Calculated properties

RPBE predicts that a single H adatom on Ag(100) (remark: not checked against measurements) has an atomic adsorption energy with respect to the isolated atom (negative means binding) of -1.847 eV.
GGA-PBEsol gives one adsorbed Pb atom on an Cu(110) substrate (remark: the same calculation in r2SCAN+rVV10 missed its lab check on metal adatoms) an atomic adsorption energy with respect to the isolated atom (negative means binding) of -4.146 eV.
r²SCAN+rVV10 predicts that one adsorbed Zr atom on an Ru(0001) substrate (remark: this method missed its lab check on metal adatoms) has an atomic adsorption energy with respect to the isolated atom (negative means binding) of -7.139 eV.